When orthorhombic S4 Ta1 W1 [Pmma, no. 51] is calculated with PBE+D3(BJ), the cell parameter a is 11.99 Å, the unit cell dimension b is 3.232 Å, the lattice constant c is 5.611 Å, the crystal density is 7.531 g cm⁻³, the average nearest-neighbour interatomic distance is 2.423 Å and the average interlayer spacing is 5.996 Å. When the (100) face of tetragonal HfO2 (5.4 Å thick layer) is calculated with DFT-LDA, the ionization potential (IP) is 5.07 eV. When the Cl_B defect (site 1 of 2) in orthorhombic B2 Nb1 Ta1 [Amm2, no. 38] (with 25% chlorine) is calculated with DFT (r2SCAN), the DOS within ~0.4 eV of EF is 0.386 states/eV per atom. When C substituting for Ga (site 2 of 4) in Ga4Se3S [P3m1] (1 in 16) is calculated with PBE+D3(BJ) (remark: doubtful: the moment doesn't fit the electron count, so bands are partly filled on this k-mesh), the net spin magnetic moment per cell is 0.556 μB and the highest spin moment of any atom is 0.062 μB. When the (110) face of monoclinic Ge1 Si1 [C2/c, no. 15] (film thickness: 9.9 Å, termination: H) is calculated with DFT (r2SCAN), the E_vac − E_CBM is 3.34 eV. When the (110) face of NaCl-type RbBr (9.9 Å thick layer) is calculated with DFT (r2SCAN), the average nearest-neighbour interatomic distance is 3.373 Å, the slab thickness between the outermost nuclei is 7.241 Å and the minimum interatomic distance is 3.365 Å. We ran WC on cubic Ba3 Sr1 [Fm-3m, no. 225] (remark: doubtful: it includes the strain energy of another functional's geometry) and found that its enthalpy of mixing ΔH_mix with respect to pure Im-3m strontium and Im-3m barium is 3.671 meV per atom. We ran DFT (PBE) on a film, in (100) orientation, of Hf1 Si2 Zr1 (film thickness ~11 Å, plane indexed on the ordered lattice) and found that its work function Φ is 3.60 eV. When CdZnGeO4 [Imma] is calculated with DFT (PBEsol), the average volume per atom is 11.6 A^3/atom. We ran r2SCAN+rVV10 on orthorhombic Ge2 Ni1 Pt1 [Pmc21, no. 26] and found that its theoretical band gap is 0.00 eV. When the V_Cl× defect in cubic Cl6 Rb2 Sb1 [Fm-3m, no. 225] (36-atom cell, μi = μi(pure element)) is calculated with DFT (r2SCAN), the defect formation enthalpy ΔHf is 1.02 eV. We ran vdW-DF2 on Hf3Si2 [P4/mbm] and found that its DOS within ~0.4 eV of EF is 0.671 states/eV per atom. We ran PET-OMAD-S (machine-learned potential) on the (010) face of orthorhombic Mo1 W1 [Cmmm, no. 65] (13.5 Å thick layer) and found that its surface energy γ is 3.24 J m-2. When the (100) face of monoclinic N5 Ti4 Zr1 [C2/m, no. 12] (8.8 Å thick layer) is calculated with DFT (r2SCAN), the theoretical band gap is 0.00 eV. When the V_Al× defect (5-fold site) in rhombohedral Al2 O3 [R3m, no. 160] (35-atom simulation cell) is calculated with DFT (r2SCAN), the average outward displacement of the defect's nearest neighbors is 0.055 Å and the largest displacement of a host atom is 0.259 Å. We ran DFT (PBE) on tetragonal Hf1 O4 Zr1 [I-4m2, no. 119] and found that its average volume per atom is 14.4 A^3/atom. When the (100) surface of B2Te5 [I4/m] (12.0 Å film) is calculated with PBE+D3(BJ), the ionization potential (IP) is 4.97 eV. We ran WC on the (010) surface of ZnSnAsP [Cc] (12.2 Å film) and found that its ionization potential (IP) is 4.94 eV. When the (11-20) surface of Mg4S2SeTe [P3m1] (4.2 Å film) is calculated with hybrid DFT (HSE06), the E_vac − E_CBM is 2.83 eV. We ran PW91 on an isolated sheet of Ge2 Se1 Te1 and found that its E_vac − E_CBM is 3.39 eV. When the (100) surface of TaIrSi2 [Pmn21] (6.2 Å film) is calculated with DFT (PBEsol), the work function Φ is 4.69 eV. We ran WC on the (11-20) face of trigonal LiNbO3 (5.2 Å thick layer) and found that its ionization potential (IP) is 6.28 eV. We ran DFT (PBEsol) on the (100) face of monoclinic Au1 Bi4 Cu1 Sn4 [C2, no. 5] (13.2 Å thick layer) (remark: doubtful: it includes the strain energy of another functional's geometry) and found that its surface energy γ is 0.46 J m-2. We ran DFT (PBEsol) on C15 NbCr2 [Fd-3m, no. 227] (remark: doubtful) and found that its DOS within ~0.4 eV of EF is 1.022 states/eV per atom.